crystal, space group, method, remark, bulk modulus divided by modulus of rigidity, longitudinal sound velocity [km s⁻¹], transverse wave speed cT [km s⁻¹], Debye sound velocity vD [km s⁻¹], Debye temperature θD [K], lower limit of lattice thermal conductivity [W/m·K]
tetragonal MgRu2Ga2, P4/mbm, r²SCAN, "metallic, and in good metals electrons carry most of the heat", 2.05, 5.74, 3.12, 3.48, 424, 1.1